single Sn adatom at a close-packed step of Cu(100) by RPBE → step-foot site energy referenced to the terrace -0.320 eV
a single Mo adatom at a B step (with a triangular microfacet) of Pd(111) by DFT-PBEsol (remark: the adatom is metastable, as it's lower once it enters or rearranges the surface; the program warned about an electronic state; functionals disagree on its spin) → step-foot site energy referenced to the terrace -1.508 eV